Simulation summary

| formula | symmetry | method | remark | result |
|---|---|---|---|---|
| tetragonal Ag₂MgO₂Se₂Sr₂ | I4/mmm, #139 | DFT-r2SCAN | - | D_calc 6.044 g cm⁻³; mean nearest-neighbor separation 2.498 Å; a-axis lattice constant 4.122 Å; c-axis lattice parameter 19.57 Å; ⟨d⟩ from the Ag site to its 4 NNs 2.770 Å |
| cubic Al₃BN₄ | P4̄3m, #215 | DFT-PBEsol | without LO-TO splitting | highest optical phonon frequency at Γ 758 cm-1 |